PBEsol with a finer k-mesh on r2SCAN+rVV10 geometries gives a shorted capacitor of tetragonal (P42/nmc) ZrO2 (100) between O-ended RuO2(100) electrodes (8 cation planes thick, clamped to the polar phase's lattice, pseudocubic indices, fourfold axis in the plane along the polar phase's long axis, rutile RuO2 strained to fit the film, single domain) (remark: not checked against measurements; an electrode reconstructed; an interface reacted; an electrode reconstructed in the reference capacitor; the film didn't stay polar in the reference capacitor) an energy relative to the same capacitor with a film that started polar of -9 meV per formula unit.